With optB88-vdW on rev-vdW-DF2 geometries, we obtain for an ordered monolayer of the thiol C12H26S (R-SH → RS* + H*, R = dodecyl, H* on a surface anion) on bare tetragonal SrTiO3(001), SrO-ended (4.95 molecules per nm², 3 per cell) (remark: not checked against measurements; protons moved, so the layer isn't quite the equation's product) an energy of reaction per attached molecule starting from the unfunctionalised substrate and the gas (negative if downhill) of -2.56 eV.
Calculations on an ordered monolayer of the thiol C6HF5S (R-SH → RS* + ½ H2, R = pentafluorophenyl) on bare Ag(111) (2.78 molecules per nm², 1 per cell) with r2SCAN+rVV10 on rev-vdW-DF2 geometries (remark: not checked against measurements; without the metal adatoms that real thiolates bind) yield an energy of reaction per attached molecule starting from the unfunctionalised substrate and the gas (negative if downhill) of -1.29 eV.
Calculations on an ordered monolayer of the thiol C11H25NS (R-SH → RS* + ½ H2, R = 11-aminoundecyl) on bare (111)-oriented aluminum surface (4.15 molecules per nm², 2 per cell) with BEEF-vdW on rev-vdW-DF2 geometries (remark: not checked against measurements; a thicker slab binds a little more weakly) yield an energy of reaction per attached molecule starting from the unfunctionalised substrate and the gas (negative if downhill) of -1.78 eV.
Calculations on an ordered monolayer of the carboxylic acid C12H24O3 (R-COOH → RCOO* + ½ H2, R = 11-hydroxyundecyl) on bare Rh(111) (5.36 molecules per nm², 1 per cell) with rev-vdW-DF2 (remark: not checked against measurements) yield an energy of reaction per attached molecule starting from the unfunctionalised substrate and the gas (negative if downhill) of -1.71 eV, an area-normalized reaction energy with respect to the uncoated substrate and the vapor (negative values favorable) of -9.2 eV/nm² and a work function of the bare surface of 5.46 eV.